| formula | symmetry | functional | result |
|---|---|---|---|
| ordered Sr0.5Ca0.5AuZn | P-3m1, No. 164 | r2SCAN | principal EFG component V_zz at the Au site 23.8 ×10²¹ V/m²; Au-site field-gradient asymmetry parameter 0.00; size of the Au NMR quadrupolar coupling C_Q 315 MHz; max. NQR freq. (Au) 158 MHz |
| Fe6IrSi | P4/mmm, No. 123 | r2SCAN | principal EFG component V_zz at the Ir site -3.41 ×10²¹ V/m²; Ir-site field-gradient asymmetry parameter 0.00; size of the Ir NMR quadrupolar coupling C_Q 67.2 MHz; max. NQR freq. (Ir) 33.6 MHz |
| Mg2Pt2Zn3 | C2/m, No. 12 | r2SCAN | principal EFG component V_zz at the Pt site -12.1 ×10²¹ V/m²; Pt-site field-gradient asymmetry parameter 0.15 |
| NbPd2Pt | I4/mmm, No. 139 | r2SCAN | principal EFG component V_zz at the Pt site -23.2 ×10²¹ V/m²; Pt-site field-gradient asymmetry parameter 0.00 |